Simulation summary

At the r²SCAN+rVV10 level, MoCl5 adsorbed on α-cristobalite SiO2(101) with 2.4 OSiMe3 and 2.4 OH per nm² (coverage 0.61 per nm², intact) (remark: not checked against measurements; distant slab atoms move, so it may depend on the cell's size; one of several forms of this termination) shows an energy of adsorption, negative when adsorption is favorable of -0.81 eV. According to ωB97M-V//r²SCAN+rVV10, CF3 on Si0.5Ge0.5(100)-(2×1):H, one H on every dimer atom (molecular adsorption, coverage 0.82 nm⁻²) (remark: not checked against measurements; one random arrangement of the alloy; at best metastable, as a reacted form is lower in r2SCAN+rVV10; a bond of the surface opens) has an energy of adsorption, negative when adsorption is favorable of -1.21 eV. At the r²SCAN+rVV10//rev-vdW-DF2 level, SiH2F2/MoSi2(10-11) (hexagonal phase, Si termination) (remark: the same calculation in rev-vdW-DF2 missed its lab check) shows an Ead (negative = bound) of -0.26 eV and an energy of formation from HF(g), SiH4(g) and H2(g) of -2.87 eV. At the HSE06-D3//r²SCAN+rVV10 level, AlCl3/H:4H-SiC(0001), with each top-layer Si bonded to a single H (molecular adsorption, coverage 1.02 nm⁻²) (remark: not checked against measurements; counts from the monomer, though the vapour can be largely dimers) shows an energy of adsorption, negative when adsorption is favorable of -0.68 eV. At the ωB97M-V//r²SCAN+rVV10 level, NH3 adsorbed on silicon (100)-(2×1) with one OH and one H on every dimer, the OH groups lined up on the same side of the row (molecular adsorption, coverage 0.85 nm⁻²) (remark: not checked against measurements) shows an energy of adsorption, negative when adsorption is favorable of -0.63 eV. According to HSE06-D3//r²SCAN+rVV10, TiF4/hydroxylated m-HfO2(-111), OH density 2.3 nm⁻² terminal and 2.3 nm⁻² bridging (molecular adsorption, coverage 0.76 nm⁻²) (remark: not checked against measurements; distant slab atoms move, so it may depend on the cell's size) has an energy of adsorption, negative when adsorption is favorable of -2.92 eV. At the r²SCAN+rVV10 level, imidazole adsorbed on bare Cu2O(111) (molecular adsorption, coverage 0.81 nm⁻²) shows an energy of adsorption, negative when adsorption is favorable of -1.93 eV. At the RPBE//rev-vdW-DF2 level, H2O adsorbed on the Al/Sc-terminated Al3Sc(111) surface (remark: the same calculation in rev-vdW-DF2 missed its lab check) shows an Ead (negative = bound) of -0.41 eV.